DFT results

Crystal; Symmetry; Method; Remark; Result
C₂₆H₂₄N₂NiO₂S₄; P-1, triclinic; HSE06; -; "computed Eg^dir 3.37 eV; computed SOC-corrected band gap 3.36 eV"
K₂SnF₆·H₂O; Fddd, orthorhombic; HSE06; -; "computed Eg^dir 6.47 eV; computed SOC-corrected band gap 6.48 eV; computed minimum direct band gap with spin-orbit coupling 6.48 eV"
Sc₂MnZn; P4/mmm, tetragonal; r2SCAN; metallic, and in good metals electrons carry most of the heat; "Pugh's ductility index (B/G) 1.84; longitudinal sound velocity 5.16 km s⁻¹; speed of sound (transverse waves) 2.90 km s⁻¹; vm 3.22 km s⁻¹; Debye temperature (ΘD) 360 K; minimum phonon thermal conductivity 0.86 W/(m·K)"
PdRhTe; P21/m; r2SCAN; -; "dNN(Rh–Te) 2.59 angstrom; dNN(Pd–Te) 2.66 angstrom"
Ca₃Ag₂Ga₇; R-3m, rhombohedral; r2SCAN; -; "absorptive part of the interband relative permittivity at 0.5 eV 85; absorptive part of the interband relative permittivity at 0.75 eV 54; absorptive part of the interband relative permittivity at 1 eV 42; absorptive part of the interband relative permittivity at 1.25 eV 33; absorptive part of the interband relative permittivity at 1.5 eV 25; absorptive part of the interband relative permittivity at 2 eV 18"
La4AgZn; P4/mmm; r2SCAN; -; "d ln M/d ln V 0.94; bulk modulus B 36.0 GPa"
CeCuS₂; P2₁/c, monoclinic; r2SCAN; -; single-crystal elastic constant C46 -3.6 GPa
Mo2Sb3; C2/m; r2SCAN; -; "single-crystal elastic constant C11 190 GPa; single-crystal elastic constant C12 76.4 GPa; single-crystal elastic constant C13 56.0 GPa; single-crystal elastic constant C22 177 GPa; single-crystal elastic constant C23 62.8 GPa; single-crystal elastic constant C33 250 GPa"